First-principles data

MgCd<sub>2</sub>ZnSe<sub>4</sub> (magnesium cadmium zinc selenide) in Cm, #8 by LDA -> electron effective mass 0.09 mₑ
Zn<sub>3</sub>PBrI<sub>2</sub> in Pm, #6 by GGA-PBEsol -> electron effective mass 0.20 mₑ
AlRbAsH in P3m1, #156 by optPBE-vdW -> electron effective mass 0.17 mₑ
Zn<sub>4</sub>Hg<sub>2</sub>S<sub>3</sub>Se<sub>3</sub> in P3m1, #156 by r²SCAN -> electron effective mass 0.11 mₑ
Ge3Si in P-4m2, at 8 GPa by LDA (remark: doubtful: the gap is so narrow that the bands may be inverted) -> electron effective mass 0.38 mₑ
Ga2Se2S3 in C2/m by HSE06+D3(BJ) -> electron effective mass 0.24 mₑ
Pb2MnI6 in P-31m by r²SCAN+rVV10 (remark: doubtful) -> electron effective mass 0.47 mₑ
RbCdBiBr3Cl3 in P1 by HSE -> electron effective mass 0.98 mₑ
B2PN in P-4m2 by r²SCAN -> electron effective mass 0.31 mₑ
SrMg<sub>7</sub>O<sub>8</sub> (strontium magnesium oxide) in P3m1, #156 by HSE -> electron effective mass 0.36 mₑ
LiY2O3H in Immm by PBEsol+SOC -> electron effective mass 0.50 mₑ
Rb<sub>2</sub>Cs<sub>2</sub>HgP<sub>2</sub> (rubidium cesium mercury phosphide) in R-3m, #166 by GGA-PBEsol -> electron effective mass 0.28 mₑ
Ag<sub>2</sub>SiSTe<sub>2</sub> in Cmc2<sub>1</sub>, #36 by SCAN+rVV10 -> electron effective mass 0.15 mₑ
Cs2KRbS2 in P-4m2 by GGA-PBEsol -> electron effective mass 0.34 mₑ
ordered Rb<sub>2</sub>Se<sub>0.5</sub>S<sub>2.5</sub> in Cm, #8 by r²SCAN+D4 -> electron effective mass 0.61 mₑ
Al<sub>4</sub>GaBN<sub>6</sub> in Cm, #8 by GGA-PBEsol -> electron effective mass 0.32 mₑ